Calculated properties

| Compound | Space group | System | Theory | Remark | Result | experiment |
|---|---|---|---|---|---|---|
| A15 Nb3Sn | Pm-3n | Nb and Sn on each other's sites, charge: 0 | DFT-r2SCAN | - | E_f (close antisite pair) 0.56 eV | - |
| cubic Na3 O3 Sb1 | I-43m | carbon dopant on an oxygen site (C_{O}) | DFT-HSE06 | - | (3+/2+) defect level above the top of the valence band 0.52 eV; (3+/2+) defect level below the bottom of the conduction band 3.56 eV; (2+/1+) defect level above the top of the valence band 0.88 eV; (2+/1+) defect level below the bottom of the conduction band 3.21 eV; (1+/0) defect level above the top of the valence band 2.13 eV; (1+/0) defect level below the bottom of the conduction band 1.95 eV | - |
| monoclinic O9 Se2 V2 | P2_1/c | sulfur dopant on an oxygen site (S_{O}), Wyckoff 4e, x = 0.06, y = 0.54, z = 0.84 | r2SCAN+rVV10 with HSE06 band edges | further charges may be stable | (4+/2+) defect level above the top of the valence band 1.46 eV; (4+/2+) defect level below the bottom of the conduction band 1.85 eV; (2+/0) defect level above the top of the valence band 1.70 eV; (2+/0) defect level below the bottom of the conduction band 1.60 eV | - |
| trigonal Al13 Ba7 | P-3m1 | (10-10) surface, top layer a half-occupied layer of Al, then Ba2Al3, 2 Al and Ba3Al | DFT-r2SCAN | - | Δz of surface Al (positive away from the slab center) -0.62 angstrom | - |
| monoclinic Cs3 Dy1 S6 Tb2 | C2/m | hydrogen interstitial (H_{i}) | DFT-HSE06 | 4f levels left out | (1+/1-) defect level above the top of the valence band 2.09 eV; (1+/1-) defect level below the bottom of the conduction band 0.90 eV | - |
| rhombohedral Al8 C7 Zr1 | R-3m | neutral aluminum vacancy (V_{Al}), Al-rich chemical potential, lattice site 6c, frac. coords. [0, 0, 0.18] | DFT-r2SCAN | - | unrelaxed defect formation energy 6.19 eV | - |
| MgNb2O6 | Pbcn | interstitial Nb | r2SCAN with HSE06 band edges | - | number of unpaired spins in charge state -1 0.00 | - |
| monoclinic Co1 Nb1 O4 | C2/m | titanium dopant on a niobium site (Ti_{Nb}) | DFT-HSE06 | - | (1+/0) defect level above the top of the valence band 0.40 eV; (1+/0) defect level below the bottom of the conduction band 2.97 eV; (0/1-) defect level above the top of the valence band 0.91 eV; (0/1-) defect level below the bottom of the conduction band 2.46 eV | - |
| triclinic Bi4 P6 Se18 | P-1 | phosphorus vacancy (V_{P}), Wyckoff position 2i (0.05, 0.16, 0.77), at the chemical potential limit that most favours the defect | r2SCAN+rVV10 with HSE06 band edges | - | charge-state +3 formation energy (EF at the VB maximum) 0.00 eV | - |
| Ba2DyNbO6 | Fm-3m | (100) surface, ending in DyNbO4 over O, from the bulk band edges | DFT-HSE06 | 4f levels left out | ionisation energy 6.17 eV | - |
| BiMgVO5 | P21/c | Li on Mg's site | r2SCAN with HSE06 band edges | - | photoluminescence linewidth at 300 K for recombination of a conduction-band electron with the defect in charge state 0 0.71 eV | - |
| c-boron nitride | - | beryllium dopant on a boron site (Be_{B}) | DFT-HSE06 | shallow levels aren't counted | only thermodynamically stable charge state -1 e | - |
| triclinic perovskite bismuth nickel oxide | - | neutral bismuth vacancy (V_{Bi}), 2i site at (0.01, 0.45, 0.23), Bi-rich conditions | r2SCAN+U | - | defect formation energy 6.05 eV | - |
| hexagonal Mn3Sn | - | manganese vacancy migration, path: the easiest | r2SCAN on a learned potential's paths | - | E_mig 0.72 eV | - |
| orthorhombic Al1 Au1 Er1 | Pnma | (001) surface, top layer Er, then Au | DFT-r2SCAN | - | Δz of surface Er (positive away from the slab center) -0.20 angstrom | - |
| AlB2-type chromium diboride | - | (0001) surface, top layer Cr, then 2 B | DFT-r2SCAN | - | E_vac − EF 4.96 eV | CrB2 (P6/mmm): work function = 3.36 eV (thermionic constant term, thermionic emission) |